We ran HSE06 on S on N's site next to a vacancy of Ga in wurtzite GaN in P63mc (charge +1, spin 3/2, about C3v symmetry, nucleus: Ga with 4 N at 1.93 to 1.94 Å, 1.93 Å from the atom with the most spin, mean of 6 alike) (remark: the ground state is unsure) and found that its CQ(⁶⁹Ga) is 9.38 MHz, its quadrupolar asymmetry parameter ηQ is 0.63, its Voronoi spin population of the atom is -0.006 electrons, its PAW-sphere s spin population of the atom is -0.006 electrons, its integrated p spin density inside the atomic PAW sphere is -0.011 electrons and its d contribution to the site's PAW-sphere spin magnetisation is 0.009 electrons.